Computed values

Crystal	System	Method	Remark	Result
unfunctionalized TiN(100)	ordered monolayer of the thiol C11H24OS (R-SH → RS* + ½ H2, R = 11-hydroxyundecyl)	r2SCAN+rVV10 on rev-vdW-DF2 geometries	this kind of calculation missed its lab check	molecular areal density of lowest energy per molecule (candidates 3.2, 3.74 and 4.48) 4.48 molecules/nm²
bare Mo(110)	ordered monolayer of the phosphonic acid C6H7O3P (R-PO(OH)2 → RPO3H* + ½ H2, R = phenyl)	rev-vdW-DF2	this kind of calculation missed its lab check	molecular areal density of lowest energy per molecule (candidates 3.58, 4.09 and 4.77) 4.77 molecules/nm²
bare W(110)	ordered monolayer of the amine C4H11N (R-NH2 → RNH2*, R = butyl)	rev-vdW-DF2	this kind of calculation missed its lab check	molecular areal density of lowest energy per molecule (candidates 3.54, 4.04 and 4.72) 3.54 molecules/nm²
clean monoclinic HfO2(-111)	ordered monolayer of the phosphonic acid C11H25O4P (R-PO(OH)2 → RPO3H* + H*, R = 11-hydroxyundecyl, H* on a surface anion)	rev-vdW-DF2	this kind of calculation missed its lab check; at one density or more, a proton has passed between the heads, so the equation gives their average form; at one density or more, protons moved, so the layer isn't quite the equation's product	energetically most favourable coverage on a per-molecule basis, of 2.29 and 4.58 2.29 molecules/nm²